PET-OMat-S (machine-learned potential) gives Cs2KCu3As2 (R-3m) (remark: doubtful: the cell and its end members may not have kept one structure) an enthalpy of mixing ΔH_mix from the R-3m end members K3Cu3As2 and Cs3Cu3As2 of 42.20 meV atom⁻¹.